Computed values

Calculations on a (001)-oriented SrTiO$_3$/SrZrO$_3$ perovskite superlattice (1+3 cation planes per period, relaxed, P1c1, pseudocubic a ≤ b, single-domain at 0 K, no strain relaxation under field) with PBEsol (remark: not checked against measurements; the cell is polar, so this may be a frozen ferroelectric's response; its force constants are noisier than usual; omits the quantum motion that keeps real SrTiO3 non-polar) yield a mean static permittivity of 43.3, a static permittivity normal to the layers of 51.2, a static permittivity along a of 39.3, a static permittivity along b of 39.3 and a static permittivity along c of 51.2. Calculations on anatase TiO2 with 1 Zn for Ti and 2 interstitial H in 16 formula units (lowest arrangement found, stress-free, space group P1, the ideal anatase cell's axes a ≤ b, single domain at 0 K and fixed strain) with r²SCAN+rVV10 with PBEsol's Born charges and ε∞ (remark: this method missed its lab check) yield a mean static permittivity of 48.6, a static permittivity along a of 58.3, a static permittivity along b of 62.0 and a static permittivity along c of 25.4. Calculations on HfO$_2$ in the tetragonal P42/nmc phase with S at an anion-site fraction of 3.12% (Hf$_{32}$O$_{62}$S$_2$ supercell, zero stress) with r²SCAN+rVV10 (remark: this method missed its lab check; the tetragonal cell is distorted, and is tetragonal only on average) yield a mean static permittivity (at fixed strain) of 28.5, a lowest principal static permittivity (at fixed strain) of 23.2, a middle principal static permittivity (at fixed strain) of 28.9 and a highest principal static permittivity (at fixed strain) of 33.6. Calculations on germanium and cerium co-doped Hf$_{0.5}$Zr$_{0.5}$O$_2$, monoclinic P21/c polymorph, 3.12% and 3.12% of cation sites respectively (zero stress, one Hf$_{15}$Zr$_{15}$GeCeO$_{64}$ special quasirandom structure (SQS)) with PBEsol yield a mean static permittivity (at fixed strain) of 19.9, a lowest principal static permittivity (at fixed strain) of 16.7, a middle principal static permittivity (at fixed strain) of 20.3 and a highest principal static permittivity (at fixed strain) of 22.7. With PBEsol, we obtain for polar o-ZrO$_2$ co-doped on the cation sublattice with Ca (6.25%) and Mo (6.25%) (zero stress, one Zr$_{28}$Ca$_2$Mo$_2$O$_{64}$ special quasirandom structure (SQS)) a mean static permittivity (at fixed strain) of 29.5, a static permittivity along the long axis a (at fixed strain) of 24.2, a static permittivity along b (at fixed strain) of 32.0 and a static permittivity along the polar axis c (at fixed strain) of 32.3. Calculations on monoclinic (P21/c) Hf0.5Zr0.5O2 with Ba on 6.25% of the cation sites and Nb on 12.5% of the cation sites (stress-free, one quasi-random Hf13Zr13Nb4Ba2O64 cell) with r²SCAN+rVV10 (remark: the monoclinic phase is strongly distorted) yield a mean static permittivity (at fixed strain) of 22.1, a lowest principal static permittivity (at fixed strain) of 17.2, a middle principal static permittivity (at fixed strain) of 23.0 and a highest principal static permittivity (at fixed strain) of 26.1. Calculations on lanthanum and vanadium co-doped HfO$_2$, monoclinic P21/c polymorph, 6.25% and 6.25% of cation sites respectively (zero stress, one Hf$_{28}$La$_2$V$_2$O$_{64}$ special quasirandom structure (SQS)) with r²SCAN+rVV10 yield a mean static permittivity (at fixed strain) of 20.6, a lowest principal static permittivity (at fixed strain) of 15.9, a middle principal static permittivity (at fixed strain) of 21.7 and a highest principal static permittivity (at fixed strain) of 24.3. With r2SCAN, we obtain for Hf$_{0.5}$Zr$_{0.5}$O$_2$ in the tetragonal P42/nmc phase with Se at an anion-site fraction of 6.25% (zero stress, one Hf$_{16}$Zr$_{16}$O$_{60}$Se$_4$ special quasirandom structure (SQS)) (remark: the same calculation in r2SCAN+rVV10 missed its lab check; the tetragonal cell is distorted, and is tetragonal only on average; linear only in small fields) a mean static permittivity (at fixed strain) of 46.3, a lowest principal static permittivity (at fixed strain) of 21.3, a middle principal static permittivity (at fixed strain) of 44.3 and a highest principal static permittivity (at fixed strain) of 73.2. Calculations on P42/nmc tetragonal Hf$_{0.5}$Zr$_{0.5}$O$_2$:(Sc,Cl), Sc on 6.25% of cation sites, Cl on 3.12% of anion sites (zero stress, one Hf$_{15}$Zr$_{15}$Sc$_2$O$_{62}$Cl$_2$ special quasirandom structure (SQS)) with PBEsol (remark: the same calculation in r2SCAN+rVV10 missed its lab check; the tetragonal cell is distorted, and is tetragonal only on average) yield a mean static permittivity (at fixed strain) of 31.9, a lowest principal static permittivity (at fixed strain) of 22.2, a middle principal static permittivity (at fixed strain) of 35.4 and a highest principal static permittivity (at fixed strain) of 38.1. Calculations on Ge-doped polar orthorhombic Hf$_{0.75}$Zr$_{0.25}$O$_2$ (Pca2₁) with Ge on 6.25% of cation sites (zero stress, one Hf$_{23}$Zr$_7$Ge$_2$O$_{64}$ special quasirandom structure (SQS)) with PBEsol yield a mean static permittivity (at fixed strain) of 24.6, a static permittivity along the long axis a (at fixed strain) of 20.2, a static permittivity along b (at fixed strain) of 27.6 and a static permittivity along the polar axis c (at fixed strain) of 26.1. With r²SCAN+rVV10 with PBEsol's Born charges and ε∞, we obtain for a (110)-oriented SrTiO$_3$/SrSnO$_3$ perovskite superlattice (1 and 1 cation planes alternating, σ = 0, space group P21, pseudocubic a ≤ b, monodomain, T = 0 K, strain held fixed) (remark: this method missed its lab check; omits the quantum motion that keeps real SrTiO3 non-polar) a mean static permittivity of 27.3, a static permittivity normal to the layers of 31.9, a static permittivity along a of 29.3, a static permittivity along b of 28.3 and a static permittivity along c of 24.2. Calculations on monoclinic (P21/c) HfO2 with Ag on 6.25% of the cation sites and compensating vacancies on 4.69% of the O sites (stress-free, one quasi-random Hf30Ag2O61 cell) with r2SCAN yield a mean static permittivity (at fixed strain) of 17.1, a lowest principal static permittivity (at fixed strain) of 14.7, a middle principal static permittivity (at fixed strain) of 17.9 and a highest principal static permittivity (at fixed strain) of 18.6. With r²SCAN+rVV10 with PBEsol's Born charges and ε∞, we obtain for rutile-structured TiO$_2$ with 1 gadolinium substituted for titanium and 1 interstitially incorporated hydrogen per 16 formula units (configuration: lowest energy found, geometry: stress-free, space group: P1, axes: ideal rutile with a ≤ b, single domain, 0 K, fixed strain) (remark: this method missed its lab check; the rutile cell can't hold a distortion that may lower it; the cell is polar, so this may be a frozen ferroelectric's response; undoped rutile TiO2 comes out much too soft) a mean static permittivity of 173, a static permittivity along a of 137, a static permittivity along b of 165 and a static permittivity along c of 218. With HSE06, we obtain for tetragonal (P42/nmc) HfO2 with Y on 6.25% of the cation sites and W on 3.12% of the cation sites (stress-free, one quasi-random Hf29Y2WO64 cell) (remark: the same calculation in r2SCAN+rVV10 missed its lab check; the tetragonal cell is distorted, and is tetragonal only on average; functionals disagree widely) a mean static permittivity (at fixed strain) of 45.0, a lowest principal static permittivity (at fixed strain) of 20.2, a middle principal static permittivity (at fixed strain) of 46.4 and a highest principal static permittivity (at fixed strain) of 68.5. Calculations on polar orthorhombic (Pca21) Hf0.5Zr0.5O2 with Ca on 6.25% of the cation sites and Ta on 12.5% of the cation sites (stress-free, one quasi-random Hf13Zr13Ta4Ca2O64 cell) with PBEsol yield a mean static permittivity (at fixed strain) of 25.5, a static permittivity along the long axis a (at fixed strain) of 22.3, a static permittivity along b (at fixed strain) of 28.4 and a static permittivity along the polar axis c (at fixed strain) of 25.9. With HSE06, we obtain for t-HfO$_2$:Tb (P42/nmc) with 6.25% Tb on the cation sublattice and 1.56% charge-compensating V_O on the O sublattice (zero stress, one Hf$_{30}$Tb$_2$O$_{63}$ special quasirandom structure (SQS)) (remark: the same calculation in r2SCAN+rVV10 missed its lab check; the tetragonal cell is distorted, and is tetragonal only on average; functionals disagree widely) a mean static permittivity (at fixed strain) of 39.6, a lowest principal static permittivity (at fixed strain) of 20.9, a middle principal static permittivity (at fixed strain) of 40.2 and a highest principal static permittivity (at fixed strain) of 57.7.